Ba2CuGa3Ge4 (#115); r2SCAN; unit-cell edge length a: 4.643 Å; lattice constant c: 10.21 Å
Sc4RhZnGa2 (#166); r2SCAN-L; density of states within about 0.4 eV of the Fermi energy: 0.542 states/eV per atom
Cs2Cd2SPo2(010) surface (#12), 11.8 Å film; HISS (remark: doubtful: it includes the strain energy of another functional's geometry); surface energy γ: 0.3 J/m²
bismuth selenide bromide (#186), 2D sheet, 3 layers; PBEsol+D3 (remark: doubtful); conduction band minimum below the vacuum level: 5.6 eV
Ag4SnSb (P4/mmm), (110) surface, 10.5 Å film; r2SCAN+D3(BJ); surface energy γ: 0.6 J/m²
RbAu3Si (#160); HSE06; calculated Eg: 0.3 eV
La3Co(001) surface (#62), 16.2 Å film; vdW-DF2; density of states within about 0.2 eV of the Fermi energy: 1.262 states/eV per atom
Ca5Mg (#123), V_Ca^0 (site 3 of 3), 24-atom cell, Ca-rich; TM (remark: doubtful: it includes the strain energy of another functional's geometry); formation energy E_f: 1.4 eV
Y3Rh2Sn, (101)-cut slab, about 10 Å thick (on the ordered crystal's own axes); mBEEF; work function φ: 3.3 eV
Zr4PtCu(110) surface (#123), 9.3 Å film; optB88-vdW; density of states within about 0.2 eV of the Fermi energy: 1.057 states/eV per atom
LiSrBO3 (P21/c); HSE06; calculated largest energy gap near the Fermi level: 6.230 eV; calculated occupied-unoccupied gap: 6.230 eV; vs experimental value: LiSrBO3 (P21/c): optical gap 5.81 eV (powder, sol-gel phosphor host, Gd-doped samples studied, diffuse reflectance)
MnHfAs2 (#164); mBEEF; density of states within about 0.4 eV of the Fermi energy: 0.349 states/eV per atom; spin polarisation near the Fermi level: -9.36 %; largest atomic spin magnetic moment: 3.801 μ_B
TaIrCo (P63/mmc), (10-10) surface, 14.6 Å film; r2SCAN; work function φ: 3.8 eV
Mg2Y3(101) surface (#123), 10.9 Å film; HSE12s; density of states within about 0.2 eV of the Fermi energy: 1.112 states/eV per atom
AgCu9(110) surface (#123), 5.5 Å film; PBEsol (remark: doubtful); density of states within about 0.2 eV of the Fermi energy: 0.310 states/eV per atom
SrNi2Ga2 (P4/nmm); PBEsol+DMFT; maximum long-time d-shell magnetic moment in the paramagnetic phase: 0.094 μ_B; highest instantaneous on-site magnetic moment of the d electrons: 0.972 μ_B; quasiparticle mass enhancement factor m*/mb: 1.211
MgAuCu2(100) surface (#139), 7.7 Å film; HSEsol+SOC; work function φ: 4.1 eV
KNa2H3Cl6 (#12); PBEsol; formation enthalpy: -1.2 eV per atom
KLi2LuSb2 (C2/m); PBEsol; bulk modulus B: 28 GPa
K2HgGeSe4 (#121), I_Se, 1 in 16; r2SCAN; unit-cell edge length a: 8.099 Å; lattice constant c: 6.977 Å; avg. dopant–NN distance (2 neighbors): 3.114 Å; relative variation of the volume per atom: 2.049 %
ScMn2Ga4 (#139); MACE-MPA-0 (machine-learned potential); C44: 44.65 GPa; Poisson's ratio (Hill): 0.215; longitudinal sound velocity vl (polycrystalline): 4.814 km s⁻¹; aggregate shear-wave velocity VS: 2.902 km s⁻¹; Debye temperature ΘD from the average sound velocity: 383.9 K
Hg5Se3Te2(010) surface (#44), 11.1 Å film; HSEsol; calculated smallest direct gap: 0.783 eV
Ta3CrAl2C2 (#156), C_Al^0 (15-fold site), 32-atom cell; HISS; density of states within about 0.4 eV of the Fermi energy: 0.287 states/eV per atom
Co3Ga2Al (#123), V_Al^0, 24-atom cell; r2SCAN; density of states within about 0.4 eV of the Fermi energy: 0.401 states/eV per atom